First-principles data

Within r2SCAN, rhombohedral scandium carbodiimide (Sc2(CN2)3) (R-3c) is found to have a formation energy of -0.9 eV atom⁻¹.
Within r2SCAN+rVV10, Sc2IrAg (Fm-3m) is found to have a formation energy of -0.7 eV atom⁻¹.
weberite-type Sm3TaO7 (C2221) was studied in r2SCAN, where its formation energy equals -3.7 eV atom⁻¹.
Within r2SCAN, Ti2MoIr (Fm-3m) is found to have a formation energy of -0.7 eV atom⁻¹.
Within HSEsol, cubic silver(I) phosphate (Ag3PO4) (P-43n) is found to have a formation energy of -1.2 eV atom⁻¹. In the lab, it shows a formation enthalpy of -990 kJ/mol (cubic, 298 K).
Within HSE06+D3, defect chalcopyrite zinc gallium sulfide is found to have a formation energy of -0.9 eV atom⁻¹.
Within r2SCAN, Ag24RuSb7O32 (P1) is found to have a formation energy of -0.7 eV atom⁻¹.
VRu15B24 (P3m1) was studied in r2SCAN, where its formation energy equals -0.4 eV atom⁻¹.
orthorhombic CaZnO2 (Pnma) was studied in r2SCAN, where its formation energy equals -2.4 eV atom⁻¹.
Within r2SCAN, monoclinic Ba2Zn2(PO4)2(TeO3) (P21/c) is found to have a formation energy of -2.4 eV atom⁻¹.
tetragonal InAsS4 (I-4) was studied in HSE06+D3, where its formation energy equals -0.3 eV atom⁻¹.
Within r2SCAN+rVV10, Cs2Pd2Ag (R-3m) is found to have a formation energy of 0.0 eV atom⁻¹.
Within r2SCAN, tetragonal MnAu8 (I4/mmm) is found to have a formation energy of -0.1 eV atom⁻¹.
Within r2SCAN, rhombohedral Er3Ni7Be2 (R-3m) is found to have a formation energy of -0.5 eV atom⁻¹.
Within r2SCAN+rVV10, tetragonal Li2MgGeTe4 (I-4) is found to have a formation energy of -0.7 eV atom⁻¹.
tetragonal KCd2Sb2 (I4/mmm) was studied in r2SCAN+rVV10, where its formation energy equals -0.3 eV atom⁻¹.